First-principles data

Q: What does G0W0@ωB97X-D3(BJ)//ωB97X-D3(BJ) give for gaseous MoCl (name: molybdenum monochloride) (remark: not checked against measurements)?
A: The ionization energy of occupied level 7, counted from the highest, degenerate levels grouped is 12.0 eV and the ionization energy of occupied level 8, counted from the highest, degenerate levels grouped is 23.3 eV.

Q: What does G0W0@ωB97X-D3(BJ)//ωB97X-D3(BJ) give for gaseous TMCTS (name: 2,4,6,8-tetramethylcyclotetrasiloxane)?
A: The ionization energy of occupied level 7, counted from the highest, degenerate levels grouped is 12.7 eV, the ionization energy of occupied level 8, counted from the highest, degenerate levels grouped is 12.9 eV, the ionization energy of occupied level 9, counted from the highest, degenerate levels grouped is 13.4 eV, the ionization energy of occupied level 10, counted from the highest, degenerate levels grouped is 13.7 eV, the ionization energy of occupied level 11, counted from the highest, degenerate levels grouped is 13.7 eV and the ionization energy of occupied level 12, counted from the highest, degenerate levels grouped is 14.1 eV.